Calculations on an O vacancy with added 2 H near the interface of SiO2 on Si(001) (model 3) (1.8 Å into the amorphous SiO2 from interface 1) with HSE06 hybrid DFT (remark: one site in one model; shallow levels aren't counted; its depth differs with its charge) yield a q for all EF within the Si band gap of 0.00 e.
Calculations on N on Si's site with added H near the interface of HfO2 on Si(001) (8.2 Å into the Si from interface 2, the lower (001) face of Si against HfO2) with HISS (remark: one site in one model; shallow levels aren't counted; the passivant doesn't stay bonded at the defect) yield a q for all EF within the Si band gap of 0.00 e.